MgZnSSe in R3m by r2SCAN => lattice constant a 4.007 Å, lattice constant c 19.60 Å, density 3.668 g/cm³, mean distance to the nearest neighbour 2.394 Å, shortest distance from Zn to its first shell of neighbours 2.337 Å, longest distance from Zn to its first shell of neighbours 2.462 Å
GaBP2 in P3m1 by r2SCAN => lattice constant a 3.510 Å, lattice constant c 11.84 Å, density 3.745 g/cm³, mean distance to the nearest neighbour 2.102 Å
Ge₃Sb₂Se₂Te₄ in R3m, rhombohedral by r2SCAN+rVV10 => lattice constant a 4.108 Å, lattice constant c 62.92 Å, density 6.121 g/cm³, mean distance to the nearest neighbour 2.834 Å
CLa₃Tl in Pm3̄m, cubic by PBEsol => lattice constant a 5.162 Å, density 7.644 g/cm³, mean distance to the nearest neighbour 2.795 Å
AlB6N4P3 in R3m by r2SCAN => lattice constant a 2.947 Å, lattice constant c 50.82 Å, density 3.139 g/cm³, mean distance to the nearest neighbour 1.675 Å, shortest distance from B to its first shell of neighbours 1.530 Å, longest distance from B to its first shell of neighbours 1.955 Å
ordered Hf₁.₅Zr₀.₅Sn in P4̄m2, tetragonal, biaxially strained by -1.5% in the (001) plane by r2SCAN => lattice constant a 4.083 Å, lattice constant c 7.944 Å, density 10.84 g/cm³, mean distance to the nearest neighbour 2.905 Å, shortest distance from Zr to its first shell of neighbours 2.887 Å, longest distance from Zr to its first shell of neighbours 3.011 Å
InS₂Sc in P6₃/mmc, hexagonal by HSE06 => lattice constant a 3.738 Å, lattice constant c 14.94 Å, density 4.113 g/cm³, mean distance to the nearest neighbour 2.731 Å
ordered Ga₀.₅Al₀.₅N in P4/mmm, tetragonal by r2SCAN => lattice constant a 2.924 Å, lattice constant c 4.140 Å, density 5.851 g/cm³, mean distance to the nearest neighbour 2.068 Å, shortest distance from Ga to its first shell of neighbours 2.068 Å, longest distance from Ga to its first shell of neighbours 2.070 Å
MgThI6 in P-31m by r2SCAN+D3(BJ) => lattice constant a 7.381 Å, lattice constant c 7.339 Å, density 4.881 g/cm³, mean distance to the nearest neighbour 2.964 Å, mean distance from I to its 2 nearest neighbours 3.010 Å
Cs₂F₄Sr in I4/mmm, tetragonal, biaxially strained by +0.5% in the (001) plane by r2SCAN => lattice constant a 4.758 Å, lattice constant c 14.90 Å, density 4.229 g/cm³, mean distance to the nearest neighbour 2.519 Å, shortest distance from Cs to its first shell of neighbours 2.854 Å, longest distance from Cs to its first shell of neighbours 2.854 Å
Pd₂VZn in Fmmm, orthorhombic by PBEsol => lattice constant a 5.486 Å, lattice constant b 5.492 Å, lattice constant c 7.371 Å, density 9.846 g/cm³, mean distance to the nearest neighbour 2.676 Å
ordered Sn₀.₅Ge₀.₅O₂ in I4̄m2, tetragonal, biaxially strained by +2% in the (001) plane by r2SCAN => lattice constant a 3.941 Å, lattice constant c 9.494 Å, density 5.751 g/cm³, mean distance to the nearest neighbour 1.929 Å, shortest distance from O to its first shell of neighbours 1.848 Å, longest distance from O to its first shell of neighbours 2.064 Å